{"formula": "Si(110), with one H on each top Si atom, then modified (added HF: 0.8 per nm²)", "case": "recoil ejection of H from the surface, kick along the outward normal to the H atom, which has 1 H-Si bond to the surface and lies 1.14 Å below the highest atom, 1.25 nm² cell at 0 K", "xc": "PBEsol on r2SCAN geometries", "remark": "the same calculation in r2SCAN missed its lab check on differences between elements' cohesive energies", "frozen-geometry removal energy E_rem of neutral H [eV]": 3.67}
{"formula": "β-Si₃N₄(0001) with 6.0 nm⁻² surface Si–H species and 6.0 nm⁻² NH", "case": "recoil ejection of N from the surface, momentum imparted along the outward normal to N lying 1.01 Å below the uppermost atom and held to the surface by 3 N-Si bonds, 1.50 nm² surface cell at 0 K", "xc": "HSE06 on r2SCAN geometries", "remark": "not checked against measurements", "frozen-geometry removal energy E_rem of neutral N [eV]": 11.21}